First-principles data

## HfTi4N5 (I4/m), (100) biaxial strain, ε = -1.5%
GFN1-xTB (tight binding) results
E_strained − E_unstrained: 4.684 meV per atom
average in-plane stress (σ_xx + σ_yy)/2 (tensile > 0): -6.464 GPa